DFT results

MACE-MPA-0 (machine-learned potential) predicts that Y2Pt2Pd4B (space group I4/mmm) has a formation energy of -0.93 eV atom⁻¹.
MACE-MPA-0 (machine-learned potential) gives LuCuAs2 (space group P4/nmm) a formation energy of -0.76 eV atom⁻¹.
PBEsol predicts that LuTaO4 (space group C2/m) has a formation energy of -3.23 eV atom⁻¹.
r2SCAN predicts that ordered Y2NiSi1.5Ge0.5 (space group Cm) (remark: doubtful: it includes the strain energy of another functional's geometry) has a formation energy of -0.87 eV atom⁻¹.
AM05 gives Ta6FeAl2 (space group P-62m) (remark: doubtful: it includes the strain energy of another functional's geometry) a formation energy of -0.16 eV atom⁻¹.
MACE-MPA-0+D3(BJ) (machine-learned potential) predicts that ScSiSe3 (space group R-3) has a formation energy of -1.11 eV atom⁻¹.
r2SCAN gives AgNbSe3 (space group Cmcm) a formation energy of -0.65 eV atom⁻¹.
MACE-MPA-0 (machine-learned potential) predicts that Ta2NbMo13 (space group P4/mmm) has a formation energy of -0.08 eV atom⁻¹.
optPBE-vdW predicts that La2BiTe (space group I41/amd) has a formation energy of -1.38 eV atom⁻¹.
MACE-MPA-0 (machine-learned potential) gives CaCu3SiGe3O12 (space group R-3) a formation energy of -1.69 eV atom⁻¹.
HSE06 predicts that IrGa2 (space group P-62m) (remark: doubtful: it includes the strain energy of another functional's geometry) has a formation energy of -0.49 eV atom⁻¹.
PBEsol predicts that TiAs (space group P213) has a formation energy of -0.93 eV atom⁻¹. As measured, TiAs (P63/mmc) has a formation enthalpy of -35.8 kcal/mol (298 K).
PBEsol gives IrRh5Pt2Al8 (space group Fmmm) a formation energy of -1.03 eV atom⁻¹.
LDA gives Ta3CSe3 (space group R-3) (remark: doubtful: it includes the strain energy of another functional's geometry) a formation energy of -0.74 eV atom⁻¹.
r2SCAN gives a 2D sheet of CoSeBr (space group Pmmn) (1-layer slab) (remark: doubtful: it includes the strain energy of another functional's geometry) a formation energy of -0.46 eV atom⁻¹.
r2SCAN+D3(BJ) gives Mo3IrPt2 (space group P2/m) a formation energy of -0.37 eV atom⁻¹.
AM05 predicts that Sn3P4 (space group R-3m) (remark: doubtful: it includes the strain energy of another functional's geometry) has a formation energy of 0.06 eV atom⁻¹.
r2SCAN predicts that Ta2Ir5RuSi4 (space group I4/mmm) has a formation energy of -0.62 eV atom⁻¹.
PBEsol gives Y3PdIn5 (space group P-62m) a formation energy of -0.66 eV atom⁻¹.
HSE06 predicts that Ag7Cu2 (space group P-1) (remark: doubtful: it includes the strain energy of another functional's geometry) has a formation energy of 0.05 eV atom⁻¹.
r2SCAN+SOC predicts that TiMo5Al2 (space group P-4m2) (remark: doubtful: it includes the strain energy of another functional's geometry) has a formation energy of -0.29 eV atom⁻¹.
rVV10 gives a 2D sheet of ZrSnS2Te2 (space group Pm) (1-layer slab) a formation energy of -0.65 eV atom⁻¹.
MACE-MPA-0 (machine-learned potential) predicts that TiCo5 (space group Cmmm) has a formation energy of -0.14 eV atom⁻¹.
PET-OMat-S (machine-learned potential) predicts that ordered Pb2SnS1.5Se1.5 (space group Cm) has a formation energy of -0.51 eV atom⁻¹.
LDA gives ordered In0.6Ga0.4N (space group R3m) (remark: doubtful: it includes the strain energy of another functional's geometry) a formation energy of -0.36 eV atom⁻¹.
HSE06 gives Mg2ZnS2Se (space group Cmc21) a formation energy of -1.32 eV atom⁻¹.
LAK gives Fr2SbAs2 (space group C2/m) (remark: doubtful: it includes the strain energy of another functional's geometry) a formation energy of -0.45 eV atom⁻¹.
PET-OMAD-S (machine-learned potential) predicts that MgZnPbSnTe4 (space group P2/m) has a formation energy of -0.40 eV atom⁻¹.
SevenNet-l3i5 (machine-learned potential) predicts that ordered Cd0.2Zn0.8Te (space group Cm) has a formation energy of -0.48 eV atom⁻¹.
PBEsol gives U3RuRh2Sn3 (space group P-6) a formation energy of -0.32 eV atom⁻¹.
TM predicts that CoS2Cl2 (space group C2/m) (remark: doubtful: it includes the strain energy of another functional's geometry) has a formation energy of -0.56 eV atom⁻¹.
LDA gives HfTaPt2Si2 (space group Pmn21) a formation energy of -0.98 eV atom⁻¹.